Simulation summary

Crystal; Symmetry; Functional; Remark; Result
ordered Cd₀.₅Zn₀.₅S; R3m; DFT-PBEsol; without LO-TO splitting; highest Γ-point phonon frequency 334 cm^-1
In2GaSb3; P3m1; optB88-vdW; doubtful: it includes the strain energy of another functional's geometry; ΔE_f -0.07 eV/atom